Computed values

* trirutile WV$_{2}$O$_{6}$, point defect $\mathrm{Cd_{W}}$, 1-in-4 replacement: AM05 density of states within about 0.4 eV of the Fermi energy 0.507 states/eV per atom, spin polarization near the Fermi level 60.31 %, total spin moment per cell 11.53 Bohr magnetons, maximum atom-resolved spin moment 1.396 Bohr magnetons
* MgSc2SnO6, (10-10) film, about 9 Å thick (on the ordered crystal's own axes), with Ga for the outermost Sc: HISS calculated band gap 2.97 eV
* cubic ScTaRuFe (F$\bar{4}$3m): DFT (PBEsol) wavenumber of the lowest-lying optical phonon at the Brillouin zone centre (negative if imaginary) 173.7 cm-1
* TiNb2Mo (F-43m): hybrid DFT (HSE06) calculated band gap 0.00 eV
* 2H-NbS2 (P63/mmc), P substituting for S, 6.25% P: GFN1-xTB (tight binding) (remark: doubtful: it relaxed to a cell whose proportions differ from the given one's by over 8%) density of states within about 0.4 eV of the Fermi energy 0.924 states/eV per atom
* Pt$_{3}$Ag$_{2}$, slab cut parallel to the (0001) plane, thickness of about 12 Å, with substitution of the outermost Pt by Ru: DFT (PBEsol) workfunction 5.55 eV
* tetragonal SrRuGe$_{3}$ (I4mm), point defect $\mathrm{Os_{Ru}}$, 1-in-5 replacement: DFT (r2SCAN) substitution energy 0.52 eV
* CaMgYZn (P4mm), (110) surface, 10.1 Å film: hybrid DFT (HSE06) density of states within about 0.2 eV of the Fermi energy 0.577 states/eV per atom
* SrRhZn, slab cut parallel to the (100) plane, slab thickness of about 9 Å, indexed in the ordered cell, Rh atoms nearest the surface replaced with Ru: hybrid DFT (HSE06) density of states within about 0.2 eV of the Fermi energy 0.347 states/eV per atom, spin polarization near the Fermi level 42.23 %, maximum atom-resolved spin moment 1.070 Bohr magnetons
* hexagonal La$_{2}$PdNiSb$_{2}$ (P$\bar{6}$m2), (11$\bar{2}$0) surface, 4.5-Å-thick slab: hybrid DFT (HSE06) (remark: doubtful: it includes the strain energy of another functional's geometry) surface energy 0.96 J m⁻²
* Fe5Si (P-3m1): WC density of states within about 0.2 eV of the Fermi energy 0.730 states/eV per atom, spin polarization near the Fermi level -19.86 %, maximum atom-resolved spin moment 2.345 Bohr magnetons
* tetragonal Ti$_{5}$Se$_{4}$ (I4/m), point defect $\mathrm{Li_{Ti}}$ (12-fold site), 1-in-15 replacement: r2SCAN+rVV10 substitution energy 0.57 eV
* Tl2MnCl2Br4 (I4/mmm), (101) surface, 17.1 Å film: DFT (r2SCAN) E$_{vac}$ − E$_{VBM}$ 6.77 eV
* trigonal WSnS$_{4}$ (P$\bar{3}$m1): r2SCAN+rVV10 calculated energy gap between occupied and unoccupied states 0.000 eV
* HgZn3S3Te (P3m1), Se substituting for S (next to 3 Hg and 1 Zn), 1 in 12: GAM substitution energy 0.09 eV
* tetragonal Sr$_{4}$As$_{2}$Te (I4$_{1}$/amd), point defect $\mathrm{Sn_{As}}$, 1-in-8 replacement: PET-OMAD-S+D3(BJ) (machine-learned potential) substitution energy 2.40 eV
* orthorhombic Co$_{4}$PdNi (Amm2), (110) surface, 5.4-Å-thick slab: DFT (PBEsol) magnetization M 1.35 μB/atom
* SrBPO5 (P3121), neutral He interstitial, 24-atom cell: mBEEF calculated largest gap near E$_{F}$ 7.040 eV, calculated energy gap between occupied and unoccupied states 7.040 eV
* trigonal Ni$_{6}$AuAg$_{3}$In$_{2}$ (P3m1), neutral point defect $\mathrm{V_{Ag}}$ (site 2 of 3), calculated in a cell of 36 atoms: hybrid DFT (HSE06) density of states within about 0.4 eV of the Fermi energy 0.506 states/eV per atom
* YTi$_{2}$Ir$_{2}$, slab cut parallel to the (100) plane, slab thickness of about 8 Å, indexed in the ordered cell, Ir atoms nearest the surface replaced with Co: DFT (PBEsol) workfunction 3.39 eV
* scheelite LuPO$_{4}$, (001) surface, 11.0-Å-thick slab: DFT (r2SCAN) E$_{vac}$ − E$_{VBM}$ 7.61 eV
* orthorhombic AgF$_{2}$ (Pbcn), (010) surface, 10.6-Å-thick slab: AM05 workfunction 7.08 eV
* rhombohedral Pd$_{3}$AuBi$_{6}$Sb$_{2}$ (R$\bar{3}$), (0001) surface, 7.9-Å-thick slab: r2SCAN+SOC calculated band gap 0.00 eV
* tetragonal Fe$_{4}$Ge (I4/m), (110) surface, 8.7-Å-thick slab: HSE12s (remark: doubtful: it includes the strain energy of another functional's geometry) surface energy 2.11 J m⁻²
* orthorhombic Zr$_{2}$SSe$_{3}$ (Pmn2$_{1}$), freestanding sheet, 2L: HSE06+D3 (remark: doubtful) E$_{vac}$ − E$_{CBM}$ 5.04 eV
* Mg$_{2}$MnCl$_{6}$, neutral point defect $\mathrm{Mg_{Cl}}$ (next to 2 Mg and 1 Mn) in a sheet, calculated in a cell of 27 atoms: DFT-LDA (remark: doubtful) E$_{vac}$ − E$_{CBM}$ 4.69 eV
* orthorhombic GeAl$_{2}$O$_{4}$ (Ama2): PBE0 calculated largest gap near E$_{F}$ 6.035 eV, calculated energy gap between occupied and unoccupied states 6.035 eV
* Cd5Zn3Se6Te2 (R3m), In substituting for Zn (site 1 of 3), 1 in 9: PBEsol+D3(BJ) (remark: doubtful) total spin moment per cell 0.111 Bohr magnetons, maximum atom-resolved spin moment 0.023 Bohr magnetons
* Ta2MnRu (P4/mmm): hybrid DFT (HSE06) (remark: doubtful: it includes the strain energy of another functional's geometry) formation energy -0.09 eV/atom
* TiCu2 (P6/mmm), (10-10) surface, 14.5 Å film: optB86b-vdW (remark: doubtful: it includes the strain energy of another functional's geometry) surface energy 2.28 J m⁻²
* ZrPd2O6 (P-31m), (11-20) surface, 5.1 Å film: HISS calculated band gap 2.76 eV
* tetragonal SrMg$_{2}$Ir$_{2}$ (I4/mmm), (100) surface, 10.9-Å-thick slab: DFT (r2SCAN) surface energy 1.31 J m⁻²